Ag diffusion along the Σ11 (113)[1-10] symmetric tilt grain boundary in fcc Cu | GGA-PBEsol (remark: the same calculation in r2SCAN missed its lab check) | diffusion activation energy along [1-10], including any defect formation: 1.43 eV | diffusion activation energy along [33-2], including any defect formation: 1.86 eV | change in diffusion activation energy from bulk to boundary (direction of lowest activation energy): -0.48 eV | activation energy in the easiest direction minus the bulk value, plus the segregation energy: -0.73 eV